First-principles data

Calculations on zirconium on the calcium site (Zr<sub>Ca</sub>) (next to 4 Au and 3 Pt) in Ca<sub>2</sub>PtAu (space group Amm2, #38) (substituted fraction x = 1/12) with r2SCAN meta-GGA (remark: doubtful) yield a substitution energy E<sub>sub</sub> of 0.59 eV. Calculations on tellurium on the sulfur site (Te<sub>S</sub>) in ordered Cd<sub>0.5</sub>Zn<sub>0.5</sub>S<sub>0.5</sub>Se<sub>0.5</sub> (space group P-4m2, #115) (substituted fraction x = 1/8) with HSE06 hybrid DFT (remark: doubtful: it includes the strain energy of another functional's geometry) yield a substitution energy E<sub>sub</sub> of 0.69 eV. Calculations on calcium on the barium site (Ca<sub>Ba</sub>) in Ba<sub>6</sub>IrPt<sub>2</sub> (space group R-3, #148) (substituted fraction x = 1/24) with GGA-PBEsol yield a substitution energy E<sub>sub</sub> of 0.04 eV. With GGA-PBEsol, we obtain for arsenic on the oxygen site (As<sub>O</sub>) (site 4 of 5) in Bi<sub>2</sub>Se<sub>3</sub>O<sub>10</sub> (space group C2/c, #15) (substituted fraction x = 1/20) a substitution energy E<sub>sub</sub> of 3.92 eV. With DFT-LDA, we obtain for arsenic on the selenium site (As<sub>Se</sub>) (next to 4 Cd) in Cd<sub>2</sub>HgSe<sub>3</sub> (space group I-4m2, #119) (substituted fraction x = 1/15) (remark: doubtful: it includes the strain energy of another functional's geometry) a substitution energy E<sub>sub</sub> of 1.99 eV. Calculations on cadmium on the gold site (Cd<sub>Au</sub>) in K<sub>2</sub>AuSb (space group Cmcm, #63) (substituted fraction x = 1/8) with HSE06 hybrid DFT (remark: doubtful: it includes the strain energy of another functional's geometry) yield a substitution energy E<sub>sub</sub> of 1.20 eV. Calculations on germanium on the aluminum site (Ge<sub>Al</sub>) (11-fold site) in CrPt<sub>2</sub>Al<sub>4</sub> (space group C2/m, #12) (substituted fraction x = 1/24) with rev-vdW-DF2 (remark: doubtful: it includes the strain energy of another functional's geometry) yield a substitution energy E<sub>sub</sub> of 1.17 eV. With MACE-MPA-0 (machine-learned potential), we obtain for In substituting for Tl in KTlTe2 (space group I4/mcm) (1 in 8) a substitution energy E<sub>sub</sub> of -0.63 eV. Calculations on zirconium on the titanium site (Zr<sub>Ti</sub>) in Ti<sub>3</sub>Ir<sub>2</sub>Sn<sub>3</sub> (space group P-62m, #189) (substituted fraction x = 1/9) with rev-vdW-DF2 (remark: doubtful: it includes the strain energy of another functional's geometry) yield a substitution energy E<sub>sub</sub> of -0.20 eV. With HSE06 hybrid DFT, we obtain for tin on the aluminum site (Sn<sub>Al</sub>) in ordered In<sub>0.5</sub>Al<sub>0.5</sub>P<sub>0.5</sub>As<sub>0.5</sub> (space group I2<sub>1</sub>2<sub>1</sub>2<sub>1</sub>, #24) (substituted fraction x = 1/8) (remark: doubtful: it includes the strain energy of another functional's geometry) a substitution energy E<sub>sub</sub> of 2.35 eV. With HSE06 hybrid DFT, we obtain for Mo substituting for Ta in TiTaW (space group P3m1) (1 in 9) a substitution energy E<sub>sub</sub> of -0.20 eV. With vdW-DF-cx, we obtain for niobium on the molybdenum site (Nb<sub>Mo</sub>) in La<sub>2</sub>MoO<sub>5</sub> (space group I4/m, #87) (substituted fraction x = 1/4) (remark: doubtful: it includes the strain energy of another functional's geometry) a substitution energy E<sub>sub</sub> of -1.62 eV.